Simulation summary

According to a hydrogen-like model (on r2SCAN's band mass), Te on N's site in ZnGeN2 [I-42d] (remark: a hydrogen-like estimate) has a donor energy level below the bottom of the conduction band of 0.03 eV and a deepest defect transition level, from the nearer of the VBM and CBM of 0.03 eV.
According to r2SCAN, against HSE06's band edges, a F interstitial defect (F_i) in AlGeTaO6 [P42nm] has a donor energy level below the bottom of the conduction band of 1.96 eV, an acceptor ionization energy ΔE_A from the valence band edge of 1.80 eV and a deepest defect transition level, from the nearer of the VBM and CBM of 1.80 eV.
According to r2SCAN, against HSE06's band edges, a B atom occupying a Si lattice site (BSi) in LaGaSi5N8 [Cm] has a donor energy level below the bottom of the conduction band of 2.21 eV, an acceptor ionization energy ΔE_A from the valence band edge of 2.02 eV and a deepest defect transition level, from the nearer of the VBM and CBM of 2.02 eV.
According to r2SCAN, against HSE06's band edges, interstitial H in Be3SeS2 [Pmc21] has a donor energy level below the bottom of the conduction band of 2.54 eV, an acceptor ionization energy ΔE_A from the valence band edge of 1.32 eV, a deepest defect transition level, from the nearer of the VBM and CBM of 1.32 eV and a formation energy of H_i⁺ at the VBM of 1.41 eV.
According to r2SCAN, against HSE06's band edges, a H interstitial defect (H_i) in BeSi3As2 [I-4m2] has a donor energy level below the bottom of the conduction band of 0.42 eV, a deepest defect transition level, from the nearer of the VBM and CBM of 0.42 eV, an acceptor ionization energy ΔE_A from the valence band edge of 0.69 eV and a formation energy of H_i⁺ at the VBM of 1.32 eV.
According to r2SCAN, against HSE06's band edges, interstitial Cl in BeSiO3 [Ibam] has a donor energy level below the bottom of the conduction band of 5.01 eV, an acceptor ionization energy ΔE_A from the valence band edge of 3.18 eV and a deepest defect transition level, from the nearer of the VBM and CBM of 3.18 eV.
According to r2SCAN+rVV10, against HSE06's band edges, a Na atom occupying a Cd lattice site (NaCd) in CdAl2SiP4 [Pmn21] has a donor energy level below the bottom of the conduction band of 1.88 eV, an acceptor ionization energy ΔE_A from the valence band edge of 0.54 eV and a deepest defect transition level, from the nearer of the VBM and CBM of 0.54 eV.
At the r2SCAN, against HSE06's band edges level, an As atom occupying a Se lattice site (AsSe) in Y3CuSiSe7 [P63] shows a donor energy level below the bottom of the conduction band of 2.26 eV, an acceptor ionization energy ΔE_A from the valence band edge of 0.64 eV, a deepest defect transition level, from the nearer of the VBM and CBM of 0.64 eV and a classical capture barrier of 1.24 eV.
According to r2SCAN, against HSE06's band edges, a Cl interstitial defect (Cl_i) in MgWO4 [C2/m] has a donor energy level below the bottom of the conduction band of 4.07 eV, an acceptor ionization energy ΔE_A from the valence band edge of 1.80 eV and a deepest defect transition level, from the nearer of the VBM and CBM of 1.80 eV.
According to r2SCAN, against HSE06's band edges, a H interstitial defect (H_i) in Li2Sn2Te3 [R-3m] has a donor energy level below the bottom of the conduction band of 0.63 eV, an acceptor ionization energy ΔE_A from the valence band edge of 0.40 eV, a deepest defect transition level, from the nearer of the VBM and CBM of 0.40 eV and a ΔE_form(H_i, q = +1, E_F = E_VBM) for a H2 gas reservoir of 1.45 eV.
At the r2SCAN, against HSE06's band edges level, a H interstitial defect (H_i) in Cu3Cd2Zn2Al3Te8Se2 [C2] shows a donor energy level below the bottom of the conduction band of 1.08 eV, a deepest defect transition level, from the nearer of the VBM and CBM of 0.77 eV, an acceptor ionization energy ΔE_A from the valence band edge of 0.77 eV and a formation energy of H_i⁺ at the VBM of 0.93 eV.
At the r2SCAN, against HSE06's band edges level, a P atom occupying a S lattice site (PS) in alpha′-Ga2S3 [Cc] shows a donor energy level below the bottom of the conduction band of 2.02 eV, an acceptor ionization energy ΔE_A from the valence band edge of 1.93 eV, a deepest defect transition level, from the nearer of the VBM and CBM of 1.01 eV, an acceptor PL peak energy of 1.53 eV and a classical capture barrier of 1.47 eV.